Simulation summary

We ran r²SCAN on an O atom (bonded to 2 In and 1 Zn; to 3 In and 1 Zn without the defect; 2.83 Å from the defect) at interstitial H (charge +1; as a hydroxyl; nearest metals Zn at 2.4 Å, In at 2.7 Å, In at 2.7 Å, In at 2.7 Å and Ga at 3.4 Å) in a-In–Ga–Zn–O with cation ratio In:Ga:Zn = 3:1:2 (remark: such values missed their lab check; a learned potential made the glass) and found that its NQCC C_Q for ¹⁷O is 4.57 MHz and its asymmetry parameter η of the electric field gradient tensor is 0.42.
When an O atom (bonded to 3 In; 3.08 Å from the defect) (the lower in coupling of 2 such) at an O vacancy holding one H (charge -1; as H on metal; the missing O was bonded to 3 In; nearest metals In at 2.1 Å, In at 2.4 Å, In at 2.5 Å, In at 3.2 Å and In at 3.6 Å) in am-In$_{2}$O$_{3}$ is calculated with r²SCAN (remark: such values missed their lab check; a learned potential made the glass; it may ionize in a larger cell; metals trap two of the electrons, and in HSE06 such forms are almost never as stable as charge +1; includes a lasting rearrangement of the glass), the NQCC C_Q for ¹⁷O is 3.53 MHz and the asymmetry parameter η of the electric field gradient tensor is 0.22.
When an O atom (bonded to 2 In and 1 Ga; 3.60 Å from the defect) at interstitial H (charge -1; as H on metal; nearest metals Zn at 1.7 Å, In at 2.1 Å, Zn at 2.9 Å, Ga at 3.0 Å and In at 3.2 Å) in am-InGaZnO$_{4}$ is calculated with r²SCAN (remark: such values missed their lab check; a learned potential made the glass; usually not the lowest form at this charge; includes a lasting rearrangement of the glass), the NQCC C_Q for ¹⁷O is 4.59 MHz and the asymmetry parameter η of the electric field gradient tensor is 0.88.
We ran r²SCAN on an O atom (bonded to 2 In and 2 Zn; 2.77 Å from the defect) at an O vacancy holding two H (charge +2; as one H on metal and a hydroxyl; the missing O was bonded to 2 In and 2 Zn; nearest metals Zn at 1.8 Å, Zn at 2.3 Å, In at 2.5 Å, In at 2.6 Å and Zn at 2.8 Å) in indium zinc oxide (amorphous, 1 In per 3 Zn) (remark: such values missed their lab check; a learned potential made the glass) and found that its NQCC C_Q for ¹⁷O is 4.08 MHz and its asymmetry parameter η of the electric field gradient tensor is 0.36.
When an O atom (bonded to 2 In and 2 Zn at 2.02 to 2.23 Å) in amorphous In-Ga-Zn oxide (In:Ga:Zn = 1:1:2) (defect-free, quenched sample 4) is calculated with HSE06 on r2SCAN geometries (remark: such values missed their lab check; a learned potential made the glass; the sign means little, as η is near 1), the NQCC C_Q for ¹⁷O is -1.91 MHz.
When an O atom (bonded to 1 In and 2 Ga; 2.96 Å from the defect) at an O vacancy (charge +2; the missing O was bonded to 1 In and 2 Ga; nearest metals In at 1.8 Å, Ga at 2.1 Å, Ga at 2.9 Å, Zn at 3.2 Å and Ga at 3.3 Å) in a-In–Ga–Zn–O with cation ratio In:Ga:Zn = 1:2:1 is calculated with r²SCAN (remark: such values missed their lab check; a learned potential made the glass), the NQCC C_Q for ¹⁷O is 5.10 MHz and the asymmetry parameter η of the electric field gradient tensor is 0.69.
When an O atom (bonded to 1 In and 2 Ga; 3.50 Å from the defect) at interstitial H (charge -1; as a hydroxyl; nearest metals Zn at 2.4 Å, Zn at 2.5 Å, In at 2.8 Å, In at 2.9 Å and In at 2.9 Å) in amorphous In-Ga-Zn oxide (In:Ga:Zn = 2:2:1) is calculated with r²SCAN (remark: such values missed their lab check; a learned potential made the glass; metals trap two of the electrons, and in HSE06 such forms are almost never as stable as charge +1; includes a lasting rearrangement of the glass), the NQCC C_Q for ¹⁷O is 4.65 MHz and the asymmetry parameter η of the electric field gradient tensor is 0.45.
We ran r²SCAN on an O atom (bonded to 1 In and 2 Ga at 1.81 to 2.21 Å) in amorphous In-Ga oxide (In:Ga = 1:5) (defect-free, quenched sample 2) (remark: such values missed their lab check; a learned potential made the glass) and found that its NQCC C_Q for ¹⁷O is 4.30 MHz and its asymmetry parameter η of the electric field gradient tensor is 0.71.